DFT results

When the (010) surface of CdHgZn2S4 [Cm] (5.9 Å film) is calculated with DFT (PBEsol), the calculated smallest direct gap is 2.010 eV. When the (100) surface plane of lithium beryllium arsenide (LiBeAs) [P4/nmm, no. 129] (5.6 Å film) is calculated with HSE06@PBE, the electron affinity is 3.49 eV. When a neutral In vacancy defect (6-fold site) in barium strontium indium oxide (BaSrIn2O5) [Cc, no. 9] (36-atom cell, from the pure elements) is calculated with DFT (r2SCAN) (remark: doubtful: it includes the strain energy of another functional's geometry), the formation energy is 8.48 eV. We ran DFT (PBEsol) on the (10-10) surface plane of molybdenum nitride (MoN) [P63/mmc, no. 194] (9.8 Å film) and found that its density of states within about 0.2 eV of the Fermi level is 0.501 states/eV per atom. When Nb substituting for Ti in PbTiSe3 [R3m] (25% Nb) is calculated with rev-vdW-DF2, the density of states within about 0.4 eV of the Fermi level is 0.493 states/eV per atom. We ran DFT (r2SCAN) on the (110) surface plane of intermetallic WMn2Sn [Fm-3m, no. 225] (8.6 Å film) (remark: doubtful) and found that its density of states within about 0.2 eV of the Fermi level is 1.065 states/eV per atom. We ran DFT (r2SCAN) on the (110) surface plane of intermetallic WMo2 [I4/mmm, no. 139] (8.9 Å film) and found that its density of states within about 0.2 eV of the Fermi level is 0.809 states/eV per atom. When alpha-Ta5Si3 is calculated with DFT (PBE), the density of states within about 0.4 eV of the Fermi level is 0.374 states/eV per atom.